compound & symmetry & method & remark & result \\
\hline
V2Re & P-3m1 & DFT-PBEsol & - & bulk modulus 271 GPa \\
Ba₂PbSe₄Sr & P2/m, No. 10 & MS2 & doubtful: it includes the strain energy of another functional's geometry & energy of formation -1.76 eV per atom \\